DFT results

diamond cubic Si, Ge$_{i}$, charge +1, spin 1/2, about C3v symmetry, nucleus: Si with 4 Si at 2.35 to 2.38 Å, 5.09 Å from the atom with the most spin
functional: HSE06
remark: this charge is never the stable one; probably depends on the cell's size; rough, as it's sensitive to the k-mesh; the isotropic part lacks core polarization
smallest-magnitude principal value of the ²⁹Si hyperfine tensor: -21.5 MHz
intermediate-magnitude principal value of the ²⁹Si hyperfine tensor: -21.5 MHz
silicon-29 hyperfine interaction along the principal axis of strongest coupling: -31.8 MHz

4H-SiC in P6$_3$mc, hexagonal, V$_{C}$–Si$_{C}$, 4H polytype, charge +1, spin 1/2, on the quasi-cubic site of C and the quasi-cubic site of C, about C1 symmetry, nucleus: Si with 3 C at 1.84 to 1.88 Å, with the most spin
functional: HSE06
remark: the isotropic part lacks core polarization
smallest-magnitude principal value of the ²⁹Si hyperfine tensor: -96.7 MHz
intermediate-magnitude principal value of the ²⁹Si hyperfine tensor: -98.7 MHz
silicon-29 hyperfine interaction along the principal axis of strongest coupling: -171 MHz

β-Si$_3$N$_4$, H$_{i}$–Si$_{N}$, charge -1, spin 1/2, on the N site with 3 Si at a mean 1.74 Å, about C1 symmetry, nucleus: Si with 3 N at 1.71 to 1.79 Å and 1 Si at 2.14 Å, 2.14 Å from the atom with the most spin
functional: HSE06
remark: this charge is never the stable one; the isotropic part lacks core polarization
smallest-magnitude principal value of the ²⁹Si hyperfine tensor: 18.8 MHz
intermediate-magnitude principal value of the ²⁹Si hyperfine tensor: 23.9 MHz
silicon-29 hyperfine interaction along the principal axis of strongest coupling: 27.8 MHz

α-quartz SiO2 in P3221, As on Si's site next to interstitial F, charge -1, spin 1/2, about C1 symmetry, nucleus: Si with 4 O at 1.60 to 1.63 Å, 3.07 Å from the atom with the most spin
functional: HSE06
remark: this charge is never the stable one; the isotropic part lacks core polarization
smallest-magnitude principal value of the ²⁹Si hyperfine tensor: -5.79 MHz
intermediate-magnitude principal value of the ²⁹Si hyperfine tensor: -6.08 MHz
silicon-29 hyperfine interaction along the principal axis of strongest coupling: -11.3 MHz